| compound | space group | case | functional | remark | ΔE<sub>sub</sub> [eV] |
|---|---|---|---|---|---|
| Ta<sub>4</sub>C<sub>2</sub>SbAs | P-6m2 | Al incorporated on the As sublattice, 1/4 substitution | PET-OMAD-S (machine-learned potential) | - | 1.39 |
| FrTl3I4 | Cmmm | Pb substituting for Tl (site 1 of 2), 1 in 12 | HSE06 | - | 1.86 |
| MgAlB<sub>4</sub> | P6/mmm | Tl incorporated on the Al sublattice, 1/4 substitution | PBEsol | - | 5.15 |
| SbTeBr | P3m1 | As substituting for Te, 1 in 9 | MACE-MPA-0+D3(BJ) (machine-learned potential) | - | 0.59 |
| LaPd2Al4Si | P4/nmm | Sn substituting for Si, 1 in 4 | HSE06 | - | 0.43 |
| Ga<sub>6</sub>AlP<sub>4</sub>As<sub>3</sub> | Imm2 | Sn incorporated on the P sublattice (site 2 of 4), 1/8 substitution | SCAN+rVV10 | doubtful: it includes the strain energy of another functional's geometry | 1.92 |
| ZrGeSSe3 | Cmc21 | Y substituting for Zr, 1 in 6 | HSE06+D3(BJ) | doubtful: it includes the strain energy of another functional's geometry | 0.24 |
| Mg<sub>9</sub>Si<sub>5</sub> | P6<sub>3</sub>/m | Pt incorporated on the Si sublattice (site 3 of 3), 1/10 substitution | r2SCAN+rVV10 | doubtful: it includes the strain energy of another functional's geometry | -1.14 |